Computed values

Crystal & Symmetry & System & Method & Remark & Result \\
\hline
Er2OS2 & Pnma & - & r²SCAN & 4f moments left out & magnetic moment 0.00 μB per atom \\
rhombohedral Y$_{3}$Rh$_{4}$ intermetallic & R$\bar{3}$, #148 & - & r²SCAN & - & ΔE$_{f}$ -0.75 eV per atom \\
LaZr3N5 & Cmcm & carriers: electrons & HSE & - & effective mass m* of electrons along the axis of smallest mass from the HSE06 hybrid functional 0.32 m0; HSE06 conduction-band effective mass in the heavy-mass direction 0.73 m0; assured electron DOS mass m$_{de}$ calculated with the HSE06 hybrid functional 0.48 m0; HSE06 Fermi surface complexity factor for electrons 1; assured HSE06 conduction-band complexity factor 1; minimum vertical separation between the two lowest conduction bands near the CBM (HSE06) 0.39 eV \\
rhombohedral scandium zirconium molybdenum nitride Sc$_{4}$Zr$_{3}$MoN$_{8}$ & R$\bar{3}$m, #166 & - & r²SCAN & - & max. atomic moment 0.83 μ_B; magnetization 0.07 T; magnitude of the spin polarization at the Fermi level 28 %; FM stabilisation energy against the most favourable competing order 17.1 meV per magnetic atom \\
NiZnAs & F-43m & (311) surface, no spin & r²SCAN & - & specific surface energy 1.07 J/m2 \\
monoclinic strontium titanium oxide SrTi$_{3}$O$_{7}$ & Cm, #8 & H interstitial defect & the study of a defect (r2SCAN, against HSE06's band edges, with one trapped carrier's self-interaction removed) & - & formation energy of the defect with the Fermi level at mid-gap, under growth conditions that favour it -0.61 eV \\
orthorhombic sodium manganese iron oxide NaMnFeO$_{4}$ & Pmmn, #59 & (010) facet, another termination & r²SCAN & may be polar & specific surface energy 1.18 J/m2 \\
KZr4Ge4Sb2Te2 & I4/mmm & - & r2SCAN+rVV10 & - & magnetic moment 0.00 μB per atom \\
orthorhombic AlZn$_{8}$Mg$_{7}$OF$_{31}$ & Cmm2, #35 & - & r2SCAN+rVV10 & - & bulk elastic modulus 117 GPa \\
monoclinic In$_{2}$Te$_{2}$Se & Cc, #9 & - & r2SCAN+rVV10 & without LO-TO splitting & top zone-centre optical mode 223 cm-1 \\
cubic Ca$_{3}$Mg$_{8}$Rh$_{4}$ intermetallic & Fm$\bar{3}$m, #225 & neutral Rh vacancy & r²SCAN & - & change in net magnetic moment per vacancy 0.00 μ_B \\
hexagonal Cr$_{4}$C$_{3}$N & P$\bar{6}$m2, #187 & - & r²SCAN & - & bulk elastic modulus 370 GPa \\
rhombohedral silver magnesium aluminum oxide Ag$_{4}$MgAl$_{3}$O$_{8}$ & R$\bar{3}$m, #166 & - & r²SCAN & - & ΔE$_{f}$ -2.00 eV per atom \\
tetragonal ordered Na$_{0.5}$Li$_{0.5}$Mg$_{2}$Ga$_{0.5}$Al$_{0.5}$Te$_{4}$ & P$\bar{4}$2m, #111 & - & r2SCAN+rVV10 & - & atomic volume 32.6 Å^3/atom \\
cubic lithium tantalum palladium sulfide Li$_{3}$TaPd$_{3}$S$_{4}$ & P$\bar{4}$3m, #215 & - & r²SCAN & - & ρ 5.45 g/cm3; formation energy with respect to competing phases 110 meV per atom; crystal binding energy relative to isolated atoms 4.26 eV per atom \\
orthorhombic NbRbTeO$_{6}$ & Ima2, #46 & - & r²SCAN & - & atomic volume 15.2 Å^3/atom \\